## F_O in a-InGaZnO4 (cooling rate 270 K/ps), nearest neighbors of the original O atom: Ga (1.90 Å), Zn (1.98 Å), Zn (2.05 Å), In (2.19 Å)
r2SCAN meta-GGA results
remark: a learned potential made the glass; not checked against measurements; one site in one model
Fermi level, counted upwards from the conduction band minimum, at which the ion takes two electrons and parts into a neutral O vacancy and a distant ion (charge +1): 0.73 eV